Calculated properties

Within DFT-HSE06, an interstitial Mn atom in polar orthorhombic HfO2 (Pca21, orthorhombic) (remark: a lower state may be missing; less sure for a partly filled d or f shell; a charge may not be stable; the host's gap may be too narrow; this method missed its lab check) is found to have a (+/0) thermodynamic transition level above the valence band edge of 4.62 eV, a (+/0) thermodynamic transition level below the conduction band edge of 1.47 eV, a (0/−) thermodynamic transition level above the valence band edge of 4.74 eV and a (0/−) thermodynamic transition level below the conduction band edge of 1.35 eV.